DFT results

Formula	Symmetry	System	Theory	Remark	Result
Ga$_4$N$_2$PAs	Pm	gallium-site zinc (Zn$_\text{Ga}$) (site 1 of 4), substituted fraction x = 1/16	DFT-LDA	-	average DOS within approximately ±0.4 eV of the Fermi level 0.125 states/eV per atom
Fe$_3$CoSi$_4$	R3	-	GGA-PBEsol	-	average DOS within approximately ±0.4 eV of the Fermi level 0.780 states/eV per atom; spin polarization near E$_F$ -2.64 %; maximum site-projected spin moment 0.487 Bohr magnetons
Rb2LiVF6	Fm-3m	-	r²SCAN	doubtful: the average over energy may be far from the value at the Fermi level itself, and can even change the other way	average DOS within approximately ±0.4 eV of the Fermi level 0.418 states/eV per atom
Ti$_2$W$_7$	P$\bar{3}$m1	-	rev-vdW-DF2	-	average DOS within approximately ±0.4 eV of the Fermi level 0.712 states/eV per atom
ZrTi$_3$Fe$_4$	P4/mmm	neutral antisite iron on the titanium sublattice (Fe$_\text{Ti}$) (site 3 of 3), supercell of 32 atoms	GGA-PBEsol	-	average DOS within approximately ±0.4 eV of the Fermi level 0.542 states/eV per atom; spin polarization near E$_F$ 10.87 %; net μ$_{spin}$ per cell 4.801 Bohr magnetons; maximum site-projected spin moment 2.872 Bohr magnetons
CaTi$_2$O$_4$	Cmcm	titanium-site gallium (Ga$_\text{Ti}$), substituted fraction x = 1/12	AM05	-	average DOS within approximately ±0.4 eV of the Fermi level 0.417 states/eV per atom
AuCu$_2$	P6$_3$/mmc	neutral carbon at an interstitial site (C$_\text{i}$), supercell of 36 atoms	r2SCAN+SOC	-	average DOS within approximately ±0.4 eV of the Fermi level 0.310 states/eV per atom
Y$_3$Pd$_2$Si$_3$	P2$_1$/m	yttrium-site zirconium (Zr$_\text{Y}$) (15-fold site), substituted fraction x = 1/12	r²SCAN	-	average DOS within approximately ±0.4 eV of the Fermi level 0.423 states/eV per atom